At the PBE+D4 level, Tl$_{8}$C$_{4}$Te$_{2}$SeS (space group R3m, no. 160) (-2% biaxial strain in the (11-20) plane) shows a calculated electronic band gap of 0.00 eV. According to rev-vdW-DF2, manganese thiophosphate (space group C2/m, no. 12) (-1.5% uniaxial strain along [010]) has a longest P–X distance (X = first-shell neighbor) of 2.212 Å and an average lateral strain of 0.351 %. According to rVV10, Mo4SSe7 (space group Pm) has a calculated minimum direct energy gap of 1.075 eV. At the HSE level, the thallium copper oxide TlCu$_{7}$O$_{4}$ (space group C2/m, no. 12) shows a calculated minimum direct energy gap of 1.581 eV.